{"formula": "Ge2O6Zr", "sg": "No. 162", "xc": "r²SCAN", "E_f [eV atom⁻¹]": -2.44}